First-principles data

compound	space group	case	functional	result
Ge₄Se₃S	P1̄	As_Se, ordered-alloy cell, site 2i, Ge coordination number 3, mean interatomic distance to these Ge atoms 2.57 Å	r2SCAN+rVV10	nearest-neighbour distance dNN of As (neighbour: Ge), charge -1 2.53 Å; displacement of As from the lattice site in charge state -1 0.16 Å
zinc-blende GeSi	-	Asᵢ	HSE06	nearest-neighbour distance dNN of As (neighbour: Ge), charge +1 2.42 Å; nearest-neighbour distance dNN of As (neighbour: Ge), charge 0 2.33 Å; nearest-neighbour distance dNN of As (neighbour: Si), charge -1 2.21 Å